compound, symmetry, method, avg. NN distance at the Zr site (3 neighbors) [Å]
CTaZr, P21/m, r2SCAN meta-GGA, 2.308